{"formula": "InGaMgO₄", "sg": "R3m", "case": "neutral H interstitial, supercell of 28 atoms", "xc": "r²SCAN", "maximum host-atom displacement [Å]": 0.431}
{"formula": "BaCo₂S₃", "sg": "Cmcm", "case": "Se substitutional on S (4-fold site), 1/12 substitution", "xc": "BEEF-vdW", "average DOS within approximately ±0.4 eV of the Fermi level [states/eV per atom]": 0.944, "spin polarization near E_F [%]": -6.84, "net spin magnetisation per cell [μ_B]": 14.13, "largest atomic spin magnetic moment [μ_B]": 1.518}
{"formula": "chalcopyrite AgInS₂", "sg": "I4̄2d", "case": "Co substitutional on In, 1/8 substitution", "xc": "mTASK", "net spin magnetisation per cell [μ_B]": 4, "largest atomic spin magnetic moment [μ_B]": 2.689}
{"formula": "CdSb₂(0001) surface", "sg": "P3̄m1", "case": "16.4 Å thick layer", "xc": "DFT-LDA", "remark": "doubtful: it includes the strain energy of another functional's geometry", "surface energy γ [J m⁻²]": 0.96}
{"formula": "Zr₄CO", "sg": "Pnc2", "case": "neutral O vacancy defect, supercell of 24 atoms", "xc": "r²SCAN", "average DOS within approximately ±0.4 eV of the Fermi level [states/eV per atom]": 0.723}
{"formula": "thortveitite-type In2Ge2O7", "sg": "C2/m", "case": "Ta substituting for In, 16.7% Ta", "xc": "HSE", "calculated maximum bandgap in the neighbourhood of the Fermi energy [eV]": 3.416, "calculated energy separation between the highest filled and lowest empty states [eV]": 0.000, "expt.": "undoped In2Ge2O7 (C2/m): band gap = 4.43 eV"}
{"formula": "BaGa₂Ge₂", "sg": "I4/mmm", "xc": "r2SCAN-L", "average DOS within approximately ±0.2 eV of the Fermi level [states/eV per atom]": 0.351}
{"formula": "NbVC", "sg": "Pnma", "xc": "vdW-DF3-opt2", "remark": "doubtful: it includes the strain energy of another functional's geometry", "formation energy [eV atom⁻¹]": -0.49}
{"formula": "Ta₂FeB₂", "sg": "P4/mbm", "case": "P substitutional on B, 1/12 substitution", "xc": "HSE", "remark": "doubtful", "net spin magnetisation per cell [μ_B]": 13.8}
{"formula": "In₅NP₃As(010) surface", "sg": "Cm", "case": "8.1 Å thick layer", "xc": "r2SCAN+D3(BJ)", "ionization potential (IP) [eV]": 5.45}
{"formula": "La₂AgF₈(010) surface", "sg": "C2/m", "case": "16.9 Å thick layer", "xc": "r2SCAN+SOC", "workfunction [eV]": 6.18}
{"formula": "Y₂Ir₃AuSi₄", "sg": "C222", "case": "As substitutional on Si (site 2 of 3), 1/12 substitution", "xc": "r²SCAN", "remark": "doubtful: it includes the strain energy of another functional's geometry", "ΔE_sub [eV]": 0.67}
{"formula": "LiLa₂SbO₆", "sg": "P2₁/c", "case": "neutral La vacancy defect, supercell of 40 atoms", "xc": "r²SCAN", "net spin magnetisation per cell [μ_B]": 3, "largest atomic spin magnetic moment [μ_B]": 0.655}
{"formula": "Hf₂VS₆", "sg": "R3̄", "case": "nanosheet, number of layers: 1", "xc": "rVV10", "workfunction [eV]": 6.09}
{"formula": "CuAl₇", "sg": "P4/mmm", "case": "neutral Al vacancy defect (site 1 of 4), 32-atom host supercell, Al-rich regime", "xc": "GGA-PBEsol", "remark": "doubtful", "energy of formation [eV]": 0.80}
{"formula": "Sc₂In₃Ga₃N₈", "sg": "Cm", "case": "neutral Ga vacancy defect (site 1 of 3), supercell of 32 atoms", "xc": "optB88-vdW", "remark": "doubtful: the cell, or its vacuum, may be too small for this result", "net spin magnetisation per cell [μ_B]": 1, "largest atomic spin magnetic moment [μ_B]": 0.398}
{"formula": "C₂N₂H₅Cl", "sg": "Cmc2₁", "case": "nanosheet, 2 layers thick", "xc": "TASK", "conduction-band effective mass [m₀]": 3.16}
{"formula": "MgCu₂P₂O₈", "sg": "P1", "xc": "GGA-PBEsol", "cell length a [Å]": 4.825, "cell parameter along the b axis [Å]": 5.317, "length of lattice vector c [Å]": 6.314}
{"formula": "Na4BrI3", "sg": "Pm-3m", "case": "neutral Br vacancy, 32-atom cell, from the pure elements", "xc": "HSE", "remark": "doubtful: it includes the strain energy of another functional's geometry", "energy of formation [eV]": 4.20}
{"formula": "Ta₂Nb₅V₅", "sg": "P2/m", "xc": "rev-vdW-DF2", "average DOS within approximately ±0.4 eV of the Fermi level [states/eV per atom]": 1.520}
{"formula": "MoPt₂(110) surface", "sg": "Immm", "case": "13.5 Å thick layer", "xc": "DFT-LDA", "remark": "doubtful: it includes the strain energy of another functional's geometry", "surface energy γ [J m⁻²]": 2.45}
{"formula": "V₃WAl₂C₂(112̄0) surface", "sg": "P3m1", "case": "7.3 Å thick layer", "xc": "SOGGA", "remark": "doubtful: it includes the strain energy of another functional's geometry", "surface energy γ [J m⁻²]": 3.23}
{"formula": "BaIrPtO6", "sg": "P312", "xc": "GGA-PBEsol", "remark": "doubtful", "bulk modulus K [GPa]": 93}
{"formula": "MgCd₂Zn₂S₅", "sg": "Cm", "xc": "HISS+SOC", "calculated E_g [eV]": 3.32}